Q: What does GGA-PBEsol give for the (001) surface of BaHgPb (C2/m) (12.2 Å film)?
A: The surface formation energy is 0.49 J/m2.

Task: estimate the GGA-PBEsol result for the ordered Sn0.5Ge0.5O2 (100) surface (#65) (slab thickness = 12.9 Å).
Answer: surface formation energy 1.16 J/m2

Task: estimate the GGA-PBEsol result for the (100) surface of ZrTiO4 (I-4m2) (5.9 Å film) (remark: doubtful: it includes the strain energy of another functional's geometry).
Answer: surface formation energy 0.78 J/m2

When the (110) surface of GaAs (F-43m) is measured, the surface energy is 0.76 J/m² (single crystal, (110) face, double cantilever beam).
Task: estimate the MS2 result for the cubic gallium arsenide (110) surface (slab thickness = 4.1 Å) (remark: doubtful: it includes the strain energy of another functional's geometry).
Answer: surface formation energy 0.57 J/m2

Task: estimate the r²SCAN result for the YAuSn (10-10) surface (#186) (slab thickness = 4.1 Å) (remark: doubtful: it includes the strain energy of another functional's geometry).
Answer: surface formation energy 1.27 J/m2

Q: What does r²SCAN give for the RuCoNi (11-20) surface (#156) (slab thickness = 5.1 Å) (remark: doubtful: it includes the strain energy of another functional's geometry)?
A: The surface formation energy is 2.50 J/m2.

Q: What does r²SCAN give for the (10-10) surface of LiAuSn2 (P-3m1) (11.3 Å film) (remark: doubtful: it includes the strain energy of another functional's geometry)?
A: The surface formation energy is 0.67 J/m2.

Task: estimate the WC result for the ordered Hf0.5Zr0.5O2 (110) surface (#88) (slab thickness = 7.2 Å) (remark: doubtful: it includes the strain energy of another functional's geometry).
Answer: surface formation energy 1.11 J/m2

Q: What does SevenNet-l3i5 (machine-learned potential) give for the (010) surface of Sc4AlGaN6 (C2/m) (13.8 Å film)?
A: The surface formation energy is 2.14 J/m2.

Q: What does SevenNet-0 (machine-learned potential) give for the (11-20) surface of IrPtAu2 (P-6m2) (5.5 Å film)?
A: The surface formation energy is 1.48 J/m2.

Task: estimate the PET-OMAD-S (machine-learned potential) result for the LaAgSb2 (100) surface (#129) (slab thickness = 6.6 Å).
Answer: surface formation energy 0.82 J/m2

Task: estimate the r²SCAN result for the (001) surface of ZrSi2 (zirconium disilicide) (#63) (slab thickness = 3.7 Å) (remark: doubtful: it includes the strain energy of another functional's geometry).
Answer: surface formation energy 1.61 J/m2

Task: estimate the GGA-PBEsol result for the chalcopyrite silver gallium sulfide (110) surface (#122) (slab thickness = 10.0 Å).
Answer: surface formation energy 0.43 J/m2

Task: estimate the GGA-PBE result for the (100) surface of Li3AgCl3Br (I4mm) (12.9 Å film).
Answer: surface formation energy 0.12 J/m2

Task: estimate the GGA-PBEsol result for the (110) surface of TiS2 (Pca21) (12.7 Å film) (remark: doubtful: it includes the strain energy of another functional's geometry).
Answer: surface formation energy 0.44 J/m2

Task: estimate the GGA-PBE result for the MgCd2O3 (10-10) surface (#164) (slab thickness = 8.4 Å).
Answer: surface formation energy 1.63 J/m2